Calculated properties

tetragonal Bi3O4F2 (P42/mnm)
functional: r2SCAN+rVV10
formation energy from the elements: -1.54 eV atom⁻¹

hexagonal Mg3B7 (P6/m)
functional: r2SCAN
formation energy from the elements: -0.07 eV atom⁻¹

half-Heusler ZrPdPb
functional: r2SCAN
formation energy from the elements: -0.64 eV atom⁻¹

rhombohedral SrPbSn2 (R-3m)
functional: r2SCAN
formation energy from the elements: -0.41 eV atom⁻¹